Computed values

[r2SCAN] La₃CuAg₂In₃ (P6̄2m): resistivity times mean free path along worst axis = 45.9 ×10⁻¹⁶ Ω m²
[r2SCAN] La₅Pd₂As (I4/mcm): magnetisation = 0.030 T, spin polarisation at Fermi level = 5 %
[r2SCAN] Sc₈PtAg₂ (C2/m): volume = 21.7 Å³ per atom
[r2SCAN] Ca₂Ir₂In (Immm) (remark: metallic, and in good metals electrons carry most of the heat): bulk over shear modulus = 2.27, longitudinal sound speed = 4.05 km/s, transverse sound speed = 2.13 km/s, mean sound speed = 2.38 km/s, Debye temperature = 253 K, minimum lattice thermal conductivity = 0.59 W/(m K)
[r2SCAN] LuZn₂ (Imma): shear modulus = 53.4 GPa, Young's modulus = 132 GPa, Poisson ratio = 0.23, density = 9.15 g/cm³, hydrostatic bulk modulus = 81.4 GPa, universal anisotropy index = 0.11
[r2SCAN] AgMnSe₂ (R3m): magnetic moment = 1.00 μB per atom
[r2SCAN+U] AgCuInF₆ (C2/c): mean Bader basin volume (Ag) = 20.4 Å³, mean Bader basin volume (Cu) = 9.0 Å³, mean Bader basin volume (In) = 11.5 Å³, mean Bader basin volume (F) = 15.0 Å³
[r2SCAN+rVV10] Rb₃PuSb₂Te₆ (C2/m): nearest neighbours (Sb–Te) = 3.09 Å, nearest neighbours (Pu–Te) = 3.15 Å, nearest neighbours (Rb–Te) = 3.60 Å